DFT results

According to PBEsol ΔSCF on r²SCAN+rVV10 geometries, a surface Cu atom (bonded to 8 Cu, and to In of the adsorbate; level with the adsorbate-free surface's top heavy atom; one of 2 alike) beside reacted InMe3 (split into CH3In (on Cu) and 2 × CH3 (on Cu)) on bare Cu(100) surface (surface coverage 0.99 nm⁻²) (remark: its lab check passed, but had no case like this; other products may be lower) has a BE(Cu 2p3/2) relative to the Fermi edge with single-line experimental calibration of 932.79 eV and an EB(Cu 2p3/2) − EB(substrate Cu 2p3/2) of -0.02 eV.